First-principles data

Q: What does PBEsol on HSE06 geometries give for the Y-H pair (Y(Zr)–H(i)) in hafnium zirconate (HfZrO4) [Pc] (polar orthorhombic phase, Hf and Zr in alternate (001) planes, charge -1, spin 1/2, about C1 symmetry, nucleus: Y with 7 O at 2.15 to 2.36 Å and 1 H at 2.69 Å, part of the defect, 5.09 Å from the atom with the most spin) (remark: this charge is never the stable one)?
A: The net spin on the atom (in its Voronoi cell) is 0.004 electrons.

Task: estimate the HSE06 result for Sc on Si's site next to interstitial O in 4H-SiC [P63mc] (4H polytype, charge 0, spin 1/2, on the quasi-cubic site of Si, about Cs symmetry, nucleus: Sc with 1 O at 2.03 Å and 5 C at 2.08 to 2.77 Å, part of the defect, 2.42 Å from the atom with the most spin).
Answer: net spin on the atom (in its Voronoi cell) 0.071 electrons, net s spin on the atom (in its PAW sphere) -0.001 electrons, net p spin on the atom (in its PAW sphere) 0.004 electrons and net d spin on the atom (in its PAW sphere) 0.067 electrons

Task: estimate the PBEsol on HSE06 geometries result for the Bi-S pair (BiSi–SSi) in c-elemental silicon (charge 0, spin 1/2, about Cs symmetry, nucleus: Si with 1 S at 2.33 Å and 3 Si at 2.33 to 2.35 Å, with the most spin, mean of 2 alike) (remark: probably depends on the cell's size).
Answer: net spin on the atom (in its Voronoi cell) 0.078 electrons

Task: estimate the r2SCAN on HSE06 geometries result for the B-O pair (BC–OC) in cubic diamond (carbon) (charge 0, spin 1/2, about Cs symmetry, nucleus: C with 4 C at 1.48 to 1.54 Å, 1.48 Å from the atom with the most spin, mean of 2 alike).
Answer: net spin on the atom (in its Voronoi cell) -0.008 electrons